compound, space group, method, result
Au2 In1 Sr3, P4/mmm, r²SCAN, resistivity–mean free path product along the worst axis 30.5 ×10⁻¹⁶ Ω m²
YMgGa3, Cmcm, r²SCAN, single-crystal elastic constant C11 108 GPa; single-crystal elastic constant C12 36.8 GPa; single-crystal elastic constant C13 27.3 GPa; single-crystal elastic constant C22 155 GPa; single-crystal elastic constant C23 46.3 GPa; single-crystal elastic constant C33 159 GPa
C₁₅H₁₂ClN₃O₄, Cc, HSE06, computed bandgap energy 2.87 eV
Rh7 Sn6 Y4, Im-3m, r²SCAN, color coordinate L* 77; color coordinate a* 6; yellowness (b*) 1; C* value in CIELAB color space 6
Cu2 Se4 Si1 Sr1, I222, r²SCAN, hydrostatic pressure coefficient of the energy gap -132 meV/GPa; computed volume deformation potential of the band gap a_V 4.07 eV; computed derivative of the smallest direct gap with respect to ln V 4.07 eV; bulk modulus −V(∂P/∂V) 30.8 GPa
Fe2 Nb1 Te3, P2₁/m, r2SCAN+rVV10, volume magnetization μ_0M 0.38 T; electron spin polarisation at ε_F -44 %
alpha-cadmium diphosphide, -, r²SCAN, electron effective mass 0.65 m_e
F11 Sr1 Te2, Ibam, r²SCAN, VB1–VB2 splitting in the spin channel of the VBM 0.02 eV
Hf5 O1 Sn3, P6₃/mcm, r²SCAN, N(E_F) 0.47 per eV per atom
Li2 O18 P6 Sn1, P1, r²SCAN, mean net atomic charge of Li from Bader analysis 0.92 e; mean net atomic charge of Sn from Bader analysis 2.80 e; mean net atomic charge of P from Bader analysis 3.87 e; mean net atomic charge of O from Bader analysis -1.55 e
Fr2TlAgI6, Fm-3m, r2SCAN+rVV10, centroid of the occupied I 5p PDOS (E_F = 0) -1.56 eV
Se1 Te3 Ti2, P-3m1, HSE06, computed SOC-corrected band gap 0.00 eV